First-principles data

Task: estimate the r2SCAN, from the optical spectrum result for CaTaB4 (P6/mmm).
Answer: plasma energy of the free electrons 4.56 eV

Task: estimate the r2SCAN, from the optical spectrum result for HfGeSe (P4/nmm).
Answer: plasma energy of the free electrons 2.75 eV

Q: What does r2SCAN+rVV10, from the optical spectrum give for Sc3Sb2Se (Immm)?
A: The plasma energy of the free electrons is 3.75 eV.

Task: estimate the r2SCAN, from the optical spectrum result for La4Cu2O (I4/mmm).
Answer: plasma energy of the free electrons 3.13 eV

Q: What does r2SCAN, from the optical spectrum give for BiU2N2 (I4/mmm)?
A: The plasma energy of the free electrons is 1.76 eV.

Task: estimate the r2SCAN, from the optical spectrum result for La2Pd5Ga3 (Ibam).
Answer: plasma energy of the free electrons 3.13 eV

Task: estimate the r2SCAN, from the optical spectrum result for SmPdGa3 (I-4m2).
Answer: plasma energy of the free electrons 5.18 eV

Task: estimate the r2SCAN, from the optical spectrum result for Ca3Cu6Zn2 (Im-3m).
Answer: plasma energy of the free electrons 4.34 eV